Simulation summary

According to r2SCAN, Be2ZnCdSe4 (I-4) has a volume of 21.0 Å³/atom. At the r2SCAN level, TiNb3C2P2 (P3m1) shows a volume of 13.4 Å³/atom. According to PBEsol, GaVO4 (F-43m) has a volume of 22.3 Å³/atom. According to BEEF-vdW, TiRu2IrAl2 (Cmmm) has a volume of 14.0 Å³/atom. According to MS-B86bl, IrRh (I41/amd) has a volume of 13.8 Å³/atom. According to r2SCAN, CoNi2Ga3 (P4/mmm) (external pressure of 6 GPa) has a volume of 11.4 Å³/atom. According to PBEsol, RbScGeCl6 (P312) (under biaxial strain of -1.5% in the (10-10) plane) has a volume of 30.3 Å³/atom. At the PET-MAD-S 1.6 (machine-learned potential) level, Cu3TaS2Te2 (Cmm2) (uniaxially strained by -3% along [010]) shows a volume of 23.2 Å³/atom. At the r2SCAN level, In3AlGa2Sb6 (P31m) shows a volume of 32.1 Å³/atom. According to HISS, C3Si5 (I-42m) has a volume of 12.2 Å³/atom. At the r2SCAN+D3(BJ)-ATM level, K2AlTlTe4 (I-42m) shows a volume of 33.4 Å³/atom. At the PBEsol level, InGaB2N4 (Amm2) (uniaxially strained by +3.6% along [010]) shows a volume of 9.4 Å³/atom.